DFT results

K2IrCl2Br4(110) surface in C2/m, No. 12 (slab thickness = 11.5 Å) was studied in HSE06 hybrid DFT (remark: doubtful: it includes the strain energy of another functional's geometry), where its surface energy σ equals 0.04 J/m2.

Hf6In2N(0001) surface in P-3m1, No. 164 (slab thickness = 15.3 Å) was studied in DFT (PBEsol), where its D(E) averaged from about 0.2 eV below to about 0.2 eV above E_F equals 1.164 states/eV per atom.

Within DFT (PBEsol), V7Pt in I4/mmm, No. 139 is found to have a bulk modulus B_0 of 221 GPa.

Within HSE06 hybrid DFT, Mg2Sc2MnS6(110) surface in C2/m, No. 12 (slab thickness = 5.2 Å) is found to have an IP of 5.89 eV.

Within MACE-MPA-0 (machine-learned potential), SrIr2Si2 in P4/nmm is found to have a modulus of rigidity (Hill average) of 44.95 GPa, a Hill Young's modulus E_H of 118.9 GPa, a second-order elastic constant C11 of 190.3 GPa, a second-order elastic constant C12 of 80.66 GPa, a second-order elastic constant C13 of 89.29 GPa and a second-order elastic constant C33 of 124.2 GPa.

Within SOGGA, Li4V4Os4Sn3Pb in P-43m, No. 215 is found to have a bulk modulus B_0 of 178 GPa.

Selenium at the chlorine position in Na3InCl6 in R-3, No. 148 (site fraction 1/18) was studied in rMS-RPBEl (remark: doubtful: it includes the strain energy of another functional's geometry), where its ΔE_sub equals 2.54 eV.

Within HSE06 hybrid DFT, BiBO3(001) surface in P21/c, No. 14 (slab thickness = 7.9 Å) is found to have an IP of 6.68 eV.

Within PET-OMAD-S (machine-learned potential), Sc3Se2S2 in C2/m is found to have a lowest zone-center optical phonon frequency (negative if imaginary) of 98.11 cm⁻¹.

Within MS-PBEl, CeTiGe in P4/nmm, No. 129 (remark: doubtful: it includes the strain energy of another functional's geometry) is found to have an E_f of -0.60 eV per atom.

Ga substituting for Ge (site 2 of 3) in Sn2Ge3Si7 in Pm (1 in 6) was studied in PET-OMAD-S (machine-learned potential), where its ΔE_sub equals 0.06 eV.

Within DFT-LDA, Li2O(100) surface in P42/mnm, No. 136 (slab thickness = 10.7 Å) is found to have an electron affinity χ of 1.29 eV.

Within r2SCAN meta-GGA, CsAuH3 in I4/mmm, No. 139 is found to have a lattice constant a of 6.417 Å and a unit-cell parameter c of 9.082 Å.

ZrRhPdAl(100) surface in I-4m2, No. 119 (slab thickness = 4.1 Å) was studied in AM05, where its computed energy band gap equals 0.00 eV.

AlB2-type ScB2(10-11) surface (slab thickness = 8.5 Å) was studied in DFT-LDA, where its work function equals 4.06 eV. In the lab, ScB2 (P6/mmm) shows a work function of 2.8 eV (Richardson value, stabilized emission, A = 4.6 A/cm2/K2, thermionic emission).

AgGaTe2 in I-42d was studied in HSE06 hybrid DFT, where its computed maximum gap around the Fermi energy equals 1.187 eV and its computed HOMO-LUMO gap equals 1.187 eV. In the lab, it shows a band gap of 1.32 eV (chalcopyrite, 298 K, direct).

Within LAK, TiCu3AgAl in Amm2, No. 38 is found to have a D(E) averaged from about 0.4 eV below to about 0.4 eV above E_F of 0.321 states/eV per atom.

Neutral aluminum on the titanium site in Ti6Ru7Al16 in Fm-3m, No. 225 (29-atom cell, chemical potentials of the pure elements) was studied in rev-vdW-DF2 (remark: doubtful: it includes the strain energy of another functional's geometry), where its defect formation enthalpy ΔH_f equals -1.09 eV.

Within r2SCAN0, Zn5Cd3Hg2Se2Te8 in Pm, No. 6 (remark: doubtful: it includes the strain energy of another functional's geometry) is found to have a ΔE_mix vs. R3m Cd4HgSeTe4 and R3m Zn4HgSeTe4 of 3.446 meV atom⁻¹.

Within SevenNet-0 (machine-learned potential), the (111) surface of VCr in Fd-3m (13.3 Å film) is found to have a surface energy σ of 3.13 J/m2.

Ta5W3 in Im-3m was studied in PET-MAD-S 1.6 (machine-learned potential), where its modulus of rigidity (Hill average) equals 49.21 GPa, its Hill Young's modulus E_H equals 134.8 GPa, its second-order elastic constant C11 equals 218.2 GPa, its second-order elastic constant C12 equals 148.8 GPa, its second-order elastic constant C44 equals 62.18 GPa and its highest phonon frequency at q = 0 for the cell used in the calculation equals 167.0 cm⁻¹.

Ti2VO6 in Pnnm, No. 58 was studied in DFT (PBEsol), where its D(E) averaged from about 0.4 eV below to about 0.4 eV above E_F equals 0.383 states/eV per atom, its degree of spin polarisation around E_F equals 81.51 %, its modulus of rigidity (Hill average) equals 74.24 GPa, its Hill Young's modulus E_H equals 191.8 GPa, its highest spin magnetic moment among all atomic sites equals 0.703 μ_B and its Voigt-Reuss-Hill Poisson ratio ν_VRH equals 0.291.

Within BLYP, ordered ZrIn0.5Al0.5(100) surface in I-4m2, No. 119 (slab thickness = 10.4 Å) (remark: doubtful: it includes the strain energy of another functional's geometry) is found to have a surface energy σ of 1.09 J/m2.

V2Mo2C3(001) surface in C2/m, No. 12 (slab thickness = 10.2 Å) was studied in r2SCAN meta-GGA, where its D(E) averaged from about 0.2 eV below to about 0.2 eV above E_F equals 0.563 states/eV per atom.

Silicon at the aluminum position in Ti5Al2C3 MAX phase (site fraction 1/8) was studied in vdW-DF2, where its D(E) averaged from about 0.4 eV below to about 0.4 eV above E_F equals 0.360 states/eV per atom.

Ru2Co5 in R-3m, No. 166 was studied in DFT (PBEsol), where its polycrystalline shear wave velocity equals 3.532 km s⁻¹ and its elastic Debye temperature θ_D equals 520.0 K.

Within CAM-B3LYP, Cd2B2O5 in P-1, No. 2 is found to have a computed maximum gap around the Fermi energy of 7.574 eV and a computed HOMO-LUMO gap of 7.574 eV.

B substituting for Fe (site 1 of 2) in Fe3O4 in Amm2 (1 in 18) was studied in HSE06 hybrid DFT, where its net μ_spin per cell equals 5 μ_B and its highest spin magnetic moment among all atomic sites equals 4.093 μ_B.

The (110) surface of HgGeSe in Pmn21 (13.3 Å film) was studied in DFT-LDA, where its IP equals 4.83 eV.

A (110)-cut slab of Zr2NbAg (ca. 7 Å thick, outermost silver exchanged for cadmium) was studied in HSE06 hybrid DFT, where its work function equals 4.29 eV.

Ti4IrRh(101) surface in P4/mmm, No. 123 (slab thickness = 8.7 Å) was studied in HSE06 hybrid DFT, where its D(E) averaged from about 0.2 eV below to about 0.2 eV above E_F equals 0.607 states/eV per atom.

Within r2SCAN+D3(BJ), a neutral vacancy on the sulfur sublattice (site 6 of 7) in Ta2W2S7Te in P1, No. 1 (24 atoms per supercell) is found to have a mean outward relaxation of the nearest neighbours around the defect of -0.120 Å and a largest displacement of a host atom of 0.168 Å.